Calculated properties

formula; space group; method; formation energy [eV/atom]
Cs2MgS3; Pbcm; r2SCAN+rVV10; -1.30
Y3Zr2PbSn2; Cmcm, orthorhombic; r2SCAN meta-GGA; -0.71
Zr3SeS4; R-3m, rhombohedral; r2SCAN meta-GGA; -1.80
TaTcC2; Imm2; r2SCAN meta-GGA; -0.26